Computed values

When the gas-phase dissociative ionization e⁻ + ZrMe(OMe) → ZrMe⁺ + OCH3 + 2 e⁻ is calculated with CCSD(T)//ωB97X-D3(BJ) (remark: not checked against measurements; a ground state's spin is unsure), the thermodynamic threshold energy at 0 K is 11.26 eV.
We ran PBE0-D3(BJ)//ωB97X-D3(BJ) on the gas-phase dissociative electron attachment e⁻ + SnMe3(OSiH3) → SnMe3 + SiH3O⁻ (remark: not checked against measurements) and found that its thermodynamic threshold energy at 0 K is 1.16 eV.
When H⁻ production by DEA to gas-phase CHClBrI with CClBrI as the neutral fragment is calculated with r2SCAN-D4//ωB97X-D3(BJ) (remark: not checked against measurements), the thermodynamic threshold energy at 0 K is 2.99 eV.
When the gas-phase reaction e + GeF₂Cl₂ → GeFCl₂ + F⁺ + 2e is calculated with PBE0-D3(BJ)//ωB97X-D3(BJ) (remark: not checked against measurements), the thermodynamic threshold energy at 0 K is 22.41 eV.
When the gas-phase dissociative ionization e⁻ + BCl3(OMe2) → BCl3⁺ + Me2O + 2 e⁻ is calculated with B2GP-PLYP-D3(BJ)//ωB97X-D3(BJ) (remark: not checked against measurements), the thermodynamic threshold energy at 0 K is 11.92 eV.
We ran PBE0-D3(BJ)//ωB97X-D3(BJ) on the gas-phase dissociative ionization e⁻ + AuMe → Au + CH3⁺ + 2 e⁻ (remark: not checked against measurements) and found that its thermodynamic threshold energy at 0 K is 12.56 eV.
We ran B2GP-PLYP-D3(BJ)//ωB97X-D3(BJ) on the gas-phase dissociative electron attachment e⁻ + WO2Cl → WOCl⁻ + O (remark: not checked against measurements; a ground state's spin is unsure) and found that its thermodynamic threshold energy at 0 K is 5.45 eV.
When the gas-phase ion-pair formation e⁻ + GaH2(OtBu) → GaH2⁻ + OtBu⁺ (rearranged) + e⁻ is calculated with r2SCAN-D4//ωB97X-D3(BJ) (remark: not checked against measurements), the thermodynamic threshold energy at 0 K is 8.70 eV.
When the gas-phase dissociative ionization e⁻ + GaEt2 → GaEt⁺ + C2H5 + 2 e⁻ is calculated with ωB97M-V//ωB97X-D3(BJ) (remark: not checked against measurements), the thermodynamic threshold energy at 0 K is 8.57 eV.
When the gas-phase dissociative ionization e⁻ + AlCl2(NHtBu) → AlCl(NHtBu)⁺ (rearranged) + Cl + 2 e⁻ is calculated with ωB97M-V//ωB97X-D3(BJ) (remark: not checked against measurements), the thermodynamic threshold energy at 0 K is 11.58 eV.
We ran CCSD(T)//ωB97X-D3(BJ) on the gas-phase ion-pair formation e⁻ + Al(OMe)3 → Al(OMe)2⁺ + OCH3⁻ + e⁻ (remark: not checked against measurements) and found that its thermodynamic threshold energy at 0 K is 10.23 eV.
When H⁻ production by DEA to gas-phase TiH₂ with TiH as the neutral fragment is calculated with r2SCAN-D4//ωB97X-D3(BJ) (remark: not checked against measurements), the thermodynamic threshold energy at 0 K is 1.91 eV.
We ran r2SCAN-D4//ωB97X-D3(BJ) on the gas-phase dissociative electron attachment e⁻ + AsH(OMe) → As(OMe) + H⁻ (remark: not checked against measurements) and found that its thermodynamic threshold energy at 0 K is 2.15 eV.
When the gas-phase dissociative ionization e⁻ + Ta(NtBu)F → TaF⁺ + NtBu + 2 e⁻ is calculated with PBE0-D3(BJ)//ωB97X-D3(BJ) (remark: not checked against measurements), the thermodynamic threshold energy at 0 K is 13.37 eV.
We ran ωB97M-V//ωB97X-D3(BJ) on the gas-phase dissociative electron attachment e⁻ + Mo(O)MeCl → Mo(O)Me + Cl⁻ (remark: not checked against measurements) and found that its thermodynamic threshold energy at 0 K is 1.08 eV.
We ran B2GP-PLYP-D3(BJ)//ωB97X-D3(BJ) on the gas-phase dissociative ionization e⁻ + tBuBr → CH3CBrCH3⁺ + CH3 + 2 e⁻ (parent molecule: tert-butyl bromide) (remark: this method's mean absolute error is over its lab check's limit) and found that its thermodynamic threshold energy at 0 K is 10.79 eV.